Computed values

Q: What does LDA give for the (111) Cu3Ge surface (Pm-3m, no. 221) (film 14.8 angstroms in thickness) (remark: doubtful: it includes the strain energy of another functional's geometry)?
A: The surface energy is 1.42 J/m2.

Task: estimate the LDA result for the (100) ordered Mg0.5Cd0.5S surface (Pna2_1, no. 33) (film 7.1 angstroms in thickness) (remark: doubtful: it includes the strain energy of another functional's geometry).
Answer: surface energy 0.54 J/m2

Q: What does r2SCAN give for the (111) CrCo3 surface (Pm-3m, no. 221) (film 6.0 angstroms in thickness) (remark: doubtful: it includes the strain energy of another functional's geometry)?
A: The surface energy is 2.25 J/m2.

Task: estimate the PET-OMAD-S (machine-learned potential) result for the (001) surface of Ti4CSb2 (I4/mmm) (21.0 Å film).
Answer: surface energy 0.54 J/m2